ReO2F2⁺ → O⁺ + ReOF2 in the gas phase / ωB97M-V//ωB97X-D3(BJ) (remark: not checked against measurements) / dissociation energy at 0 K: 9.77 eV
gas-phase dissociation TiCl(NMe2)2⁻ → TiCl(NMe2)⁻ + NMe2 / ωB97M-V//ωB97X-D3(BJ) (remark: not checked against measurements; a ground state's spin is unsure) / dissociation energy at 0 K: 3.30 eV
gas-phase dissociation Hf(NMe2)2(OiPr)⁻ → Hf(NMe2)(OiPr) + NMe2⁻ / ωB97M-V//ωB97X-D3(BJ) (remark: not checked against measurements) / dissociation energy at 0 K: 3.36 eV
the gas-phase dissociation SiH2ClBr⁺ → SiH2Cl + Br⁺ / ωB97M-V//ωB97X-D3(BJ) (remark: not checked against measurements) / dissociation energy at 0 K: 5.02 eV
gas-phase dissociation AlMePh⁻ → AlPh⁻ + CH3 / ωB97M-V//ωB97X-D3(BJ) (remark: not checked against measurements) / dissociation energy at 0 K: 2.83 eV
gas-phase dissociation Ni(acac)2⁺ → Ni(acac)⁺ + acac, acac: acetylacetonato / ωB97M-V//ωB97X-D3(BJ) (remark: not checked against measurements; a ground state's spin is unsure; spin-contaminated) / dissociation energy at 0 K: 3.13 eV
Rh(CO)(PH3)⁻(g) → Rh(CO)⁻(g) + PH3(g) / ωB97M-V//ωB97X-D3(BJ) (remark: not checked against measurements; unsure, as CCSD(T) disagrees) / dissociation energy at 0 K: 1.51 eV
the gas-phase dissociation SiO⁺ → Si⁺ + O / ωB97M-V//ωB97X-D3(BJ) (remark: not checked against measurements) / dissociation energy at 0 K: 4.65 eV
gas-phase dissociation ZnMe(SiCl3)⁺ → Zn(SiCl3) + CH3⁺ / ωB97M-V//ωB97X-D3(BJ) (remark: not checked against measurements) / dissociation energy at 0 K: 3.82 eV
gas-phase dissociation Al(NMe3)⁺ → Al⁺ + NMe3 / ωB97M-V//ωB97X-D3(BJ) (remark: not checked against measurements; unsure, as CCSD(T) disagrees) / dissociation energy at 0 K: 1.83 eV
gas-phase dissociation TeMe(NCO)⁺ → Te(NCO)⁺ + CH3 / ωB97M-V//ωB97X-D3(BJ) (remark: not checked against measurements) / dissociation energy at 0 K: 2.78 eV
the gas-phase dissociation AlH2(SH)⁺ → AlH2⁺ + SH / ωB97M-V//ωB97X-D3(BJ) (remark: not checked against measurements) / dissociation energy at 0 K: 1.44 eV